compound  symmetry  case  functional  remark  result
V2PdN (vanadium palladium nitride)  #194  -  HSE06  -  electronic density of states near the Fermi level (within about 0.2 eV) 0.453 states/eV per atom
HfW2Si6 (hafnium tungsten silicide)  #21  -  MS2  doubtful: the average over energy may be far from the value at the Fermi level itself, and can even change the other way  electronic density of states near the Fermi level (within about 0.2 eV) 0.231 states/eV per atom
hexagonal tungsten carbide  -  +3% (11-20) biaxial strain, out-of-plane dimension fixed  r2SCAN  -  electronic density of states near the Fermi level (within about 0.2 eV) 0.124 states/eV per atom; energy relative to the unstrained structure 56.41 meV/atom; avg. in-plane stress (+ = tension) 27.10 GPa
PtSiP2  #115  in the NiSiP2 lattice  HSE06  -  electronic density of states near the Fermi level (within about 0.2 eV) 0.211 states/eV per atom; Fermi-surface average of vF 7.374 10⁵ m/s
niobium diphosphide (NbP2)  #71  -  PBEsol  -  electronic density of states near the Fermi level (within about 0.2 eV) 0.142 states/eV per atom; direction-averaged Drude plasma frequency 1.712 eV; mean ρ0 × λ over crystal directions 71.65 10⁻¹⁶ Ω m²
WSi2C3  #44  uniaxial strain ∥ [001]: -0.75%  WC  -  electronic density of states near the Fermi level (within about 0.2 eV) 0.453 states/eV per atom
ditantalum silicide (Ta2Si)  #140  (001) in-plane biaxial strain of +1.5%  PBEsol+SOC  -  electronic density of states near the Fermi level (within about 0.2 eV) 0.448 states/eV per atom
beta-strontium disilicide  #141  -  WC  -  electronic density of states near the Fermi level (within about 0.2 eV) 0.306 states/eV per atom